Calculated properties

DFT (PBEsol) run on α-cristobalite SiO2(101) with a single-silanol density of 4.9 nm⁻², band of the bend of OH bonded to Si (mixed with the Si-O stretch of OH bonded to Si; motion of the slab's own bonds; 4 modes per cell) at the reacting site before the step O-H* + RuCpEt(CO)2 → O-Ru(C5H5)(CO)2* + C2H6, supercell cross-section 1.6 nm² (remark: not checked against measurements) finished: integrated IR absorption intensity per cell, polarised along the surface normal = 50 km/mol
RPBE on r2SCAN geometries run on NbN (P-6m2), Cr on Nb's site (remark: not checked against measurements) finished: dissolution energy of Cr with elemental bulk Cr and Nb as reference states = 1.81 eV